Simulation summary

rev-vdW-DF2//r²SCAN+rVV10 gives the removal of one surface atom as SiF(g) on silicon (111) surface, initially bare with a (2×2) adatom and rest-atom structure, with 2.6 × 10¹⁴ F atoms/cm² adsorbed (1.53 nm² cell) (remark: not checked against measurements; a rebuilt layer, which a real surface needn't reach; an upper bound) a removal energy of the most easily removed site found, with surface species providing any ligands of 4.59 eV.